GGA-PBEsol predicts that InAl₃AsSb₃ [Amm2, No. 38] has a frequency of the lowest Γ-point optical mode (negative values denote imaginary frequencies) of 41.45 cm⁻¹.

PET-MAD-S 1.6+D3(BJ) (machine-learned potential) predicts that TaNO [I41md] (-4.5% biaxial strain in the (001) plane, other dimensions held) has a frequency of the lowest Γ-point optical mode (negative values denote imaginary frequencies) of -102.0 cm⁻¹.

GGA-PBEsol predicts that nickel germanide (NiGe) [Pmmn, No. 59] has a frequency of the lowest Γ-point optical mode (negative values denote imaginary frequencies) of 123.3 cm⁻¹.

HSE predicts that K₂CdSiS₄ [C2, No. 5] has a frequency of the lowest Γ-point optical mode (negative values denote imaginary frequencies) of 59.48 cm⁻¹.

HSE gives indium oxide (In₂O₃) [C2/m, No. 12] a frequency of the lowest Γ-point optical mode (negative values denote imaginary frequencies) of 59.41 cm⁻¹.

GGA-PBEsol gives Ru₅Cu₃ [P6̄m2, No. 187] a frequency of the lowest Γ-point optical mode (negative values denote imaginary frequencies) of 58.46 cm⁻¹.

rVV10 predicts that HfZr₄S₃Se₇ [P3m1, No. 156] (uniaxial strain ∥ [112̄0]: +3%) has a frequency of the lowest Γ-point optical mode (negative values denote imaginary frequencies) of 13.13 cm⁻¹.

r²SCAN gives Hf₂B [R3m, No. 160] a frequency of the lowest Γ-point optical mode (negative values denote imaginary frequencies) of 43.54 cm⁻¹.